DFT results

first transition state (TS1) along the pathway by which H₃PO₄ breaks the Hf–O bond of Hf(OH)₃-OHf(OH)₃ (a cluster representing HfO₂) in water, 4 further explicit waters, etchant at 1 mol/L, a path on which the metal first binds the new group; at this point: Hf-O forms | ωB97M-V/SMD//B3LYP-D4 | Hf-O Wiberg bond order (bond to the leaving group) 0.56 | intrinsic atomic orbital charge on the central Hf 1.77 e | intrinsic atomic orbital charge on the leaving O -0.79 e | Hf-O Wiberg bond order (forming bond) 0.09
the second transition state in the aqueous cleavage of the Hf-O bond of Hf(OH)3-OZr(OH)3 (a cluster model of doped or mixed HfO2) by HCl, 3 further explicit waters, etchant at 1 mol/L, its parts already together, a path on which the metal first binds the new group; at this point: Hf-O breaks | ωB97M-V/SMD//B3LYP-D4 | Hf-O Wiberg bond order (bond to the leaving group) 0.09